DFT results

We ran DFT (PBEsol) on Ga incorporated on the Hg sublattice in monoclinic Cd₃HgS₃Se in Cm (1 in 4) and found that its energy of substitution is -0.3 eV.
When Pb incorporated on the Ge sublattice in L12 Ni₃Ge (1 in 8) is calculated with PET-OMat-S (machine-learned potential), the energy of substitution is 2.1 eV.
We ran DFT (r2SCAN) on Ir incorporated on the Pt sublattice (6-fold site) in trigonal LaPt₄Ni in P3̄1m (1 in 24) and found that its energy of substitution is 1.0 eV.
We ran DFT (r2SCAN) on Zr incorporated on the Hf sublattice in C14 Laves phase HfMn₂ (1 in 12) (remark: doubtful: the cells may be in different spin or electronic states, so their differences needn't come from the stated change) and found that its energy of substitution is -3.0 eV.
When Li incorporated on the Ag sublattice in tetragonal Pt₆AgIn in P4/mmm (1 in 4) is calculated with hybrid DFT (HSE06), the energy of substitution is -1.7 eV.
We ran hybrid DFT (HSE06) on Au incorporated on the Ta sublattice in D022 tantalum trialuminide (1 in 9) and found that its energy of substitution is 1.9 eV.
When Sb substituting for Ge (site 3 of 3) in ScMn6Ge6 in P6/mmm (1 in 18) is calculated with hybrid DFT (HSE06) (remark: doubtful: it includes the strain energy of another functional's geometry), the energy of substitution is -0.4 eV.
When Ru incorporated on the Rh sublattice (next to 8 Mg and 4 Rh) in tetragonal Mg₂WRh₃ in P4/mmm (1 in 12) is calculated with BEEF-vdW, the energy of substitution is 1.4 eV.
When Hf substituting for Nb in NbW7 in P4/mmm (1 in 4) is calculated with DFT (PBEsol), the energy of substitution is 0.2 eV.
We ran DFT (PBEsol) on Se incorporated on the Br sublattice (site 1 of 2) in triclinic Sc₄BBr₃Cl₂ in P1̄ (1 in 9) and found that its energy of substitution is 0.3 eV.
We ran DFT (LDA) on Zn substituting for Cu in L10 AuCu in P4/mmm (1 in 16) (remark: doubtful: it includes the strain energy of another functional's geometry) and found that its energy of substitution is -0.6 eV.
When V substituting for Ta in Ta2MoMn in P4/mmm (1 in 16) is calculated with hybrid DFT (HSE06), the energy of substitution is 0.5 eV.
We ran rev-vdW-DF2 on Se incorporated on the Sb sublattice (site 2 of 8) in monoclinic InGa₄Al₃Sb₈ in Cm (1 in 24) (remark: doubtful: it includes the strain energy of another functional's geometry) and found that its energy of substitution is -0.7 eV.
We ran hybrid DFT (HSE06) on Au incorporated on the Pd sublattice (site 2 of 2) in orthorhombic Pd₂Al in Pnma (1 in 16) (remark: doubtful: it includes the strain energy of another functional's geometry) and found that its energy of substitution is 0.8 eV.
When Br incorporated on the Te sublattice in kesterite Cu₂ZnGeTe₄ (1 in 16) is calculated with DFT (r2SCAN), the energy of substitution is 0.0 eV.
We ran DFT (PBEsol) on Zn incorporated on the Al sublattice in tetragonal Hf₄NiAl in I422 (1 in 4) and found that its energy of substitution is 0.3 eV.